Ag2CuAl6 in P-3m1 was studied in PBEsol, where its DOS near EF (about ±0.2 eV) equals 0.275 states/eV per atom, its G_VRH equals 42.87 GPa, its Young's modulus (Voigt–Reuss–Hill average) equals 112.1 GPa, its elastic stiffness coefficient c11 equals 153.3 GPa, its elastic stiffness coefficient c12 equals 69.99 GPa and its elastic stiffness coefficient c13 equals 64.27 GPa.
Within MS-B86bl, Sn2TaSe4Te2 in C2/m (-1% biaxial strain in the (001) plane) is found to have a DOS near EF (about ±0.2 eV) of 0.482 states/eV per atom.
Ta6PtSn in Pm-3 was studied in SevenNet-0 (machine-learned potential), where its G_VRH equals 52.15 GPa, its Young's modulus (Voigt–Reuss–Hill average) equals 144.2 GPa, its elastic stiffness coefficient c11 equals 281.4 GPa, its elastic stiffness coefficient c12 equals 166.4 GPa, its elastic stiffness coefficient c44 equals 48.86 GPa and its Voigt-Reuss-Hill Poisson ratio ν_VRH equals 0.383.
Sn5Ge2Si3 in Imm2 (-0.8% biaxial strain in the (100) plane) was studied in HSE06, where its volume equals 27.3 Å^3/atom.
Within r²SCAN, Cs2ScAlTe4 in C2 is found to have a mean separation ⟨d⟩ between aluminum and its 4 closest neighbors of 2.640 Å and a mean separation ⟨d⟩ between scandium and its 4 closest neighbors of 2.771 Å.
VSn in R-3m was studied in vdW-DF3-opt2, where its volume equals 17.9 Å^3/atom.
LaCuS2 in P3m1 (at 2 GPa) was studied in r²SCAN, where its a-axis lattice constant equals 4.062 Å, its unit cell dimension c equals 6.195 Å, its ρ equals 5.001 g/cm3, its nearest-neighbor distance averaged over all atoms equals 2.439 Å, its smallest first-neighbour distance of copper equals 2.267 Å and its longest Cu bond length in the first coordination shell equals 2.432 Å. In the lab, LaCuS2 (monoclinic, P21/c) at ambient pressure shows a density of 5.3 g/cm³ (single crystal, X-ray density).
CaNbNO2 in P4mm was studied in MACE-MPA-0 (machine-learned potential), where its volume equals 13.9 Å^3/atom.